We ran ωB97M-V//r²SCAN+rVV10 on the reaction H2O(g) + H* → OH* + H2(g) (exchange with a surface group; the molecule's H atom bonds to the surface group's H atom, and the rest of the molecule stays on the surface) at a surface Ga atom on GaN(0001) with adsorbed H (75% H coverage of the top-layer atoms, lateral cell area 1.05 nm²) (remark: not checked against measurements; a higher saddle may lie on the way; the saddle covers only part of the step) and found that its barrier height referenced to the adsorbed state is 1.00 eV, its transition-state energy relative to the separated reactants is -0.40 eV and its barrier for the back reaction of the adsorbed products is 0.22 eV.
We ran rev-vdW-DF2//r²SCAN+rVV10 on the reaction SiHCl3(g) → SiHCl2* + Cl* (dissociative adsorption) at neighbouring atoms of two dimers in one row (bare Si and bare Si) on otherwise H-covered Si(001)-2×1 (2.36 nm² cell) (remark: r2SCAN+rVV10 missed its lab check on barriers) and found that its barrier height referenced to the adsorbed state is 0.16 eV, its transition-state energy relative to the separated reactants is -0.26 eV, its backward reaction barrier is 2.33 eV and its energetic span of the reaction path (largest rise from any state to a later one) is 0.16 eV.
We ran rev-vdW-DF2//r²SCAN+rVV10 on the reaction O-H* + Si2H6 → O-SiH3* + SiH4 on methyl-functionalized amorphous SiO2 (model of SiOCH) with 2.8 Si-CH3/nm² and 1.4 OH/nm² (1.45 nm² periodic slab model) (remark: r2SCAN+rVV10 missed its lab check on barriers; one patch of a glass that a learned potential made; the slab may have a lower form) and found that its surface reaction barrier starting from the adsorbed state is 1.82 eV and its transition-state energy relative to the separated reactants is 1.40 eV.
When the ligand transfer F* + SiBr4 → Br* + SiFBr3, which hands Br to the added Al atom (originally bonded to 5 F) on α-AlF3(01-12) with one added AlF3 unit (1.92 nm² cell) is calculated with r²SCAN+rVV10 (remark: this method missed its lab check on barriers; a higher saddle may lie on the way; a lower path may exist; the barrier may be largely the molecule's release from another site), the E(TS) − E(adsorbed state) is 1.44 eV, the transition-state energy relative to the separated reactants is 0.72 eV, the E_TS − E_products(ads) is 1.17 eV and the effective activation energy E_a,eff (largest uphill climb from any state to a later one, desorption included) is 1.44 eV.
When the reaction PH2C(CH3)3(g) → PHC(CH3)3* + H* (dissociative adsorption) at the two atoms of one dimer (bare As and bare As) on bare c(4×4)β-reconstructed GaAs(001) surface (dimer in the middle position of its block, in-plane cell area 1.28 nm²) is calculated with HSE06-D3(BJ)//r²SCAN+rVV10 (remark: r2SCAN+rVV10 missed its lab check on barriers), the barrier height referenced to the adsorbed state is 2.06 eV, the transition-state energy relative to the separated reactants is 1.38 eV and the energetic span of the reaction path (largest rise from any state to a later one) is 2.06 eV.
When the reaction O-H* + Ru(EtCp)(NC4H4) → O-Ru(NC4H4)* + EtCpH (Ru(EtCp)(NC4H4) = (ethylcyclopentadienyl)(pyrrolyl)ruthenium) on a-Ta2O5 (4.7 OH/nm²) (1.27 nm² periodic slab model) is calculated with HSE06-D3(BJ)//r²SCAN+rVV10 (remark: r2SCAN+rVV10 missed its lab check on barriers; one patch of a glass that a learned potential made; the slab has a lower form), the surface reaction barrier starting from the adsorbed state is 2.42 eV and the transition-state energy relative to the separated reactants is 0.25 eV.
When the reaction SiMe2(tBu)(NMe2) → C8H20NSi* + H* (by C-H scission; SiMe2(tBu)(NMe2) = (tert-butyl)(dimethylamino)dimethylsilane) on clean copper (111) surface (0.88 nm² periodic slab model) is calculated with RPBE//r²SCAN+rVV10 (remark: r2SCAN+rVV10 missed its lab check on barriers), the surface reaction barrier starting from the adsorbed state is 1.08 eV and the transition-state energy relative to the separated reactants is 1.55 eV.
When the etch step (*Ge)SiF3 → *GeF + SiF2(g) (SiF2 leaving; once the site has reacted with 2 F2) on 2×1-reconstructed Si0.5Ge0.5(100) surface, one F per dimer atom (initial Si site coordination: 3 F at 1.56/1.59/1.59 Å + 1 Ge at 2.36 Å, A_cell = 1.22 nm²) is calculated with RPBE//r²SCAN+rVV10 (remark: r2SCAN+rVV10 missed its lab check on barriers; a lower path may exist; one random arrangement of the alloy; other bonds change too; the products lie above the transition state; the saddle covers only part of the step; the saddle may be that of another motion), the activation energy barrier is 2.37 eV and the effective activation energy E_a,eff (largest uphill climb from any state to a later one, desorption included) is 2.37 eV.
We ran rev-vdW-DF2//r²SCAN+rVV10 on the reaction O-H* + AlMe3 → O-AlMe2* + CH4 (first ligand exchange) on hydroxylated monoclinic HfO2(001), with 7.6 bridging OH per nm² (computational cell spanning 1.06 nm^2) (remark: r2SCAN+rVV10 missed its lab check on barriers) and found that its E_act (adsorbed reactants → TS) is 0.41 eV, its transition-state energy relative to the separated reactants is -1.13 eV and its transition-state energy relative to the adsorbed products is 1.36 eV.
When the reaction AsH3(g) → AsH2* + H* (dissociative adsorption) at the two atoms of one dimer (bare Si and bare Si) on clean Si(001)-2×1, with one Sb atom just under the site (2.36 nm² cell) is calculated with HSE06-D3(BJ)//r²SCAN+rVV10 (remark: r2SCAN+rVV10 missed its lab check on barriers; its electronic state is in doubt), the barrier height referenced to the adsorbed state is 0.79 eV, the transition-state energy relative to the separated reactants is -0.41 eV and the backward reaction barrier is 1.91 eV.
We ran r²SCAN+rVV10 on the reaction Zr(NMe2)4 → Zr(NMe2)3* + NMe2* (Zr(NMe2)4 = tetrakis(dimethylamido)zirconium) on clean (100) surface of TiN (1.16 nm² periodic slab model) (remark: this method missed its lab check on barriers; crowded by its periodic images) and found that its surface reaction barrier starting from the adsorbed state is 1.20 eV and its transition-state energy relative to the separated reactants is -1.99 eV.
We ran HSE06-D3(BJ)//r²SCAN+rVV10 on the reaction O-H* + Mo(NMe2)4 → O-Mo(NMe2)3* + HNMe2 (Mo(NMe2)4 = tetrakis(dimethylamido)molybdenum) at a full inhibitor layer of bis(dimethylamino)dimethylsilane (bound by SiMe2(NMe2)2 + H* → SiC4H12N* + C2H7N; 1.8 per nm²), less one molecule per cell, on a-Al2O3 (7.2 OH/nm²) (1.11 nm² periodic slab model) (remark: not checked against measurements; an unconfirmed saddle; its electronic state is in doubt; one patch of a glass that a learned potential made; the slab has a lower form) and found that its surface reaction barrier starting from the adsorbed state is 0.59 eV.
We ran rev-vdW-DF2//r²SCAN+rVV10 on the reaction O-H* + SiMe3(NMe2) → O-SiMe3* + HNMe2 (SiMe3(NMe2) = (dimethylamino)trimethylsilane) on wurtzite CoO(0001) with 5.7 bridging OH per nm² (a model of native cobalt oxide) (1.40 nm² periodic slab model) (remark: r2SCAN+rVV10 missed its lab check on barriers; a lower path may exist; the saddle may be that of another motion; this method nearly closes the oxide's gap) and found that its surface reaction barrier starting from the adsorbed state is 0.74 eV and its transition-state energy relative to the separated reactants is 0.06 eV.
When the reaction BuSH → SBu* + H* (by S-H scission; BuSH = butanethiol) on bare Rh(111) (0.99 nm² cell) is calculated with RPBE//r²SCAN+rVV10 (remark: r2SCAN+rVV10 missed its lab check on barriers; its electronic state is in doubt; r2SCAN+rVV10's magnetism here may be an artefact), the surface reaction barrier starting from the adsorbed state is 0.29 eV and the transition-state energy relative to the separated reactants is -0.02 eV.
We ran HSE06-D3(BJ)//r²SCAN+rVV10 on the reaction SiH2* → SiH* + H* (decomposition of an adsorbed fragment; the group's H moves to a surface Si atom that is two bonds from its site) bridging the two atoms of one dimer (Si and Si) on otherwise clean Si(001)-2×1, with one C atom in the nearest like top site that isn't bonded to the site (2.36 nm² cell) (remark: r2SCAN+rVV10 missed its lab check on barriers; the path was followed in a higher electronic state) and found that its barrier height is 1.23 eV and its backward reaction barrier is 1.09 eV.
When the reaction N-H* + Hf(NMe2)4 → N-Hf(NMe2)3* + HNMe2 (Hf(NMe2)4 = tetrakis(dimethylamido)hafnium) on amorphous Si3N4 with 4.3 F and 4.3 NH per nm² (1.16 nm² cell) is calculated with optB88-vdW//r²SCAN+rVV10 (remark: r2SCAN+rVV10 missed its lab check on barriers; crowded by its periodic images; its edge-sharing tetrahedra may be unusually reactive; one patch of a glass that a learned potential made; the slab has a lower form), the surface reaction barrier starting from the adsorbed state is 0.60 eV and the transition-state energy relative to the separated reactants is -0.89 eV.
When the reaction H* + H* → H2(g) (recombinative desorption) at the two atoms of one dimer (Ge-H and Sn-H) on Ge(001)-(2×1), bare except at the reaction site (2.56 nm² simulation cell) is calculated with HSE06-D3(BJ)//r²SCAN+rVV10 (remark: r2SCAN+rVV10 missed its lab check on barriers; the surface rearranged as it relaxed), the barrier height is 1.57 eV and the barrier for the back reaction of the adsorbed products is 0.84 eV.
When the reaction MoO2Cl* → MoO2* + Cl* (further dissociation; following MoO2Cl2 → MoO2Cl* + Cl*; the grafted Mo is bonded to two O of the surface) on bare anatase TiO2(101) (1.16 nm² cell) is calculated with HSE06-D3(BJ)//r²SCAN+rVV10 (remark: not checked against measurements), the barrier height is 1.10 eV and the backward reaction barrier is 0.97 eV.
When the reaction RuCp2 → C10H9Ru* + H* (by C-H scission, and then H2O leaves to the gas, taking the surface's OH with it; RuCp2 = bis(cyclopentadienyl)ruthenium) on Cu2O(100) model of the Cu native oxide, with 5.6 bridging OH sites per nm² (1.43 nm² periodic slab model) is calculated with HSE06-D3(BJ)//r²SCAN+rVV10 (remark: r2SCAN+rVV10 missed its lab check on barriers; a lower path may exist), the surface reaction barrier starting from the adsorbed state is 1.66 eV and the transition-state energy relative to the separated reactants is 0.72 eV.
When the etch step *Al + *NH2 + HF(g) + HF(g) → *Al-F + HF(g) + NH3(g) (HF turning NH2 into NH3, with a second HF as the proton's relay) on AlN(10-10) with coadsorbed NH2 (one on each surface Al) and H (one on each surface N) (lateral cell size: 0.93 nm²) is calculated with HSE06-D3(BJ)//r²SCAN+rVV10 (remark: not checked against measurements; a higher saddle may lie on the way; the saddle covers only a later part of the step), the activation energy relative to the start of the reaction path is 0.56 eV, the transition-state energy relative to the separated reactants is -1.27 eV and the largest forward energy span between any two states of the reaction profile, including desorption is 0.56 eV.
When the reaction Sb (adatom) + As (top layer) → Sb (top layer) + As (adatom) (an adatom's exchange into the top layer) on clean Si(001)-(2×1) surface with As as the topmost atomic layer (2.36 nm² simulation cell) is calculated with HSE06-D3(BJ)//r²SCAN+rVV10 (remark: not checked against measurements; a lower path may exist; its electronic state is in doubt), the barrier height is 1.61 eV and the backward reaction barrier is 0.32 eV.
We ran r²SCAN+rVV10 on the reaction CH3* + H* → CH4(g) (recombinative desorption) at two bonded surface atoms (Al-CH3 and N-H) on otherwise unpassivated GaN(10-10) surface (1.32 nm² simulation cell) (remark: this method missed its lab check on barriers) and found that its barrier height is 1.90 eV.
We ran HSE06-D3(BJ)//r²SCAN+rVV10 with a ωB97M-V cluster correction on the etch step (*Ge)(*GeH)2GeH + HCl(g) → (*Ge)(*GeH)GeHCl + *GeH2 (HCl breaking the Ge-Ge chain bond) on slab of Ge(110) whose top-layer atoms are each capped with one H (lateral cell size: 1.36 nm²) (remark: r2SCAN+rVV10 missed its lab check on barriers) and found that its E_act (adsorbed reactants → TS) is 2.16 eV, its transition-state energy relative to the separated reactants is 2.02 eV, its ΔE‡_rev is 1.68 eV and its overall E_a (max. rise from any state to a later state) is 2.16 eV.
We ran optB88-vdW//r²SCAN+rVV10 on the reaction Mo(PhEt)2 → C16H19Mo* + H* (by C-H scission; Mo(PhEt)2 = bis(ethylbenzene)molybdenum) on clean platinum (111) surface (1.07 nm² periodic slab model) (remark: r2SCAN+rVV10 missed its lab check on barriers; crowded by its periodic images; the adsorbed molecule has a nearly broken bond) and found that its surface reaction barrier starting from the adsorbed state is 1.03 eV.